Simulation summary

| Compound | Space group | System | Method | Formation energy from the elements [eV/atom] | lab value |
|---|---|---|---|---|---|
| Ca19In8N7 | Fm-3m | - | r2SCAN meta-GGA | -0.84 | - |
| Y6Ge3S14 | P3, #143 | - | r2SCAN meta-GGA | -1.68 | - |
| CoAl0.733Zr0.267 | Pm-3m, #221 | disordered solid solution | r2SCAN meta-GGA | -0.42 | - |
| Al7BN8 | Cm, #8 | - | r2SCAN meta-GGA | -1.46 | - |
| Sr1.5Ba1.5V2O8 | R-3m, #166 | disordered solid solution | r2SCAN meta-GGA | -3.13 | - |
| YPSe2S2 | P-1 | - | r²SCAN+rVV10 | -1.11 | - |
| ZrAl8C7 | R-3m | - | r2SCAN meta-GGA | -0.32 | - |
| AgHgSbSe2 | P21/m | - | r²SCAN+rVV10 | -0.07 | - |
| Cu2ZnSn0.875Ge0.125S4 | I-4, #82 | disordered solid solution | r2SCAN meta-GGA | -0.57 | - |
| Sr4Mg3Ag | P4/mmm, #123 | - | r2SCAN meta-GGA | -0.08 | - |
| CuAl0.75Ga0.25Te2 | I-42d, #122 | disordered solid solution | r²SCAN+rVV10 | -0.38 | - |
| Bi3IrO7 | P-1, #2 | - | r2SCAN meta-GGA | -1.17 | - |
| LiTi3S6 | P-3m1, #164 | - | r²SCAN+rVV10 | -1.58 | - |
| MoSe1.267Te0.733 | P6_3/mmc, #194 | disordered solid solution | r²SCAN+rVV10 | -0.57 | - |
| Cu(IO3)2·2H2O | P2_1/c, #14 | - | r²SCAN+rVV10 | -0.70 | - |
| ZrNi4As2 | P42/mnm | - | r2SCAN meta-GGA | -0.57 | - |
| Nb2Pt3 | Immm, #71 | - | r2SCAN meta-GGA | -0.72 | - |
| Ba4RhSe | C2/m | - | r²SCAN+rVV10 | -0.84 | - |
| α-arsenic(III) selenide | - | - | r²SCAN+rVV10 | -0.14 | formation enthalpy -102.5 kJ/mol, or -0.2125 eV/atom (monoclinic, 298.15 K) |
| Ba1.8Ca0.2CuO3 | Immm, #71 | disordered solid solution | r2SCAN meta-GGA | -2.19 | - |
| SrZr0.75Sn0.25O3 | Pnma, #62 | disordered solid solution | r2SCAN meta-GGA | -3.32 | - |
| Sr0.25Ba0.75Gd2O4 | Pnma | random alloy | r2SCAN meta-GGA | -3.48 | - |
| wurtzite-stannite copper cadmium germanium sulfide | - | - | r2SCAN meta-GGA | -0.52 | - |
| Cd0.5Zn0.5Se | P63mc | random alloy | r²SCAN+rVV10 | -0.76 | - |